TaPd in P4/nmm, (110) surface, 11.6 Å film
functional: HSE
density of states within about 0.2 eV of the Fermi level: 0.551 states/eV per atom

MgMoF6 in P-31c
functional: r2SCAN+rVV10
calculated widest gap near the Fermi level: 0.787 eV
calculated gap between filled and empty levels: 0.478 eV

Ba₂SrZn(110) slab in P4mm, tetragonal, film 11.4 angstroms in thickness
functional: r²SCAN
work function: 2.4 eV

RuCuZn₂ in Fm3̄m, cubic
functional: r²SCAN
volume: 13 Å³/atom

MgB₂F₈ in C2/m, monoclinic
functional: optB88-vdW
calculated widest gap near the Fermi level: 8.323 eV
calculated gap between filled and empty levels: 8.323 eV

La₆SbTe₃S₂ in C2/m, monoclinic, Se atom occupying a S lattice site (Se_S), substitution level 1/6
functional: GGA-PBEsol
density of states within about 0.4 eV of the Fermi level: 0.546 states/eV per atom

Sr₂NiCu₃Si₂ in P3m1, trigonal, neutral Si antisite on the Cu site (Si_Cu) (site 2 of 3), 32-atom cell, chemical potentials of the pure elements
functional: r2SCAN+rVV10
remark: doubtful: it includes the strain energy of another functional's geometry
defect formation energy: -0.4 eV

Ti₅Ta₃C₄ in R3m, rhombohedral
functional: r²SCAN
lattice constant a: 6.105 Å
lattice constant c: 14.99 Å

InGa₂PAs₂ in Cm, monoclinic, neutral P antisite on the As site (P_As) (next to 3 Ga and 1 In), 36 atoms/cell
functional: LDA
calculated gap between filled and empty levels: 0.146 eV

2H-MoTe2 in P63/mmc
functional: r2SCAN+rVV10
lattice constant a: 3.542 Å
lattice constant c: 14.17 Å
experiment: a = 3.517 Å (2H)

La₅Ge₂Te in Fmmm, orthorhombic, neutral Ge antisite on the Te site (Ge_Te), 32-atom cell, chemical potentials of the pure elements
functional: HSE
remark: doubtful: it includes the strain energy of another functional's geometry
defect formation energy: 1.4 eV

ordered GaAs₀.₄Sb₀.₆(100) slab in I4̄m2, tetragonal, film 4.2 angstroms in thickness
functional: r2SCAN+rVV10
surface energy: 0.6 J/m2

SrBi₂S₄ in Cmcm, orthorhombic, O atom occupying a S lattice site (O_S) (next to 4 Bi), substitution level 1/16
functional: TM
remark: doubtful: the cell's symmetry or starting geometry may have kept it from a lower structure
calculated widest gap near the Fermi level: 0.869 eV
calculated gap between filled and empty levels: 0.869 eV

MgHf₄InN₂ in P6̄m2, hexagonal
functional: HSE
density of states within about 0.2 eV of the Fermi level: 0.337 states/eV per atom

Ge3SiC4 in P-6m2, neutral Si vacancy, 32-atom cell
functional: rVV10
calculated widest gap near the Fermi level: 0.559 eV
calculated gap between filled and empty levels: 0.000 eV

HfPtGa in P6̄2c, hexagonal
functional: r2SCAN+D3(BJ)-ATM
density of states within about 0.4 eV of the Fermi level: 0.290 states/eV per atom

CaIrSn, slab cut parallel to the (100) plane, ca. 11 Å thick, in the ordered crystal's own setting, outermost Ca sites occupied by Sr
functional: r²SCAN
work function: 3.0 eV

ZrNiAuAl in P6̄m2, hexagonal
functional: WC
density of states within about 0.4 eV of the Fermi level: 0.477 states/eV per atom

rock-salt GaN in Fm-3m, Sc substituting for Ga, 1 in 16
functional: HSE
substitution energy: -3.8 eV

CdHgZn2Te4 in Cm
functional: PBEsol+D3(BJ)
mean electron mass: 0.05 m_e

InAl₃B₂As₆ in P1, triclinic, Ga atom occupying a B lattice site (Ga_B) (site 1 of 2), substitution level 1/8
functional: LDA
remark: doubtful: it includes the strain energy of another functional's geometry
substitution energy: -2.3 eV

Pb7S5Se2 in C2/m, In substituting for Pb (site 1 of 4), 1 in 21
functional: MACE-MPA-0 (machine-learned potential)
substitution energy: 0.4 eV

Hf₆NiSe₂ in P6̄2m, hexagonal
functional: r²SCAN
lattice constant a: 7.369 Å
lattice constant c: 3.574 Å
density: 12.72 g/cm³
mean distance to the nearest neighbour: 2.711 Å
shortest distance between two atoms: 2.540 Å

Hg₂InSe(110) slab in C2/m, monoclinic, film 7.8 angstroms in thickness
functional: GGA-PBEsol
surface energy: 0.2 J/m2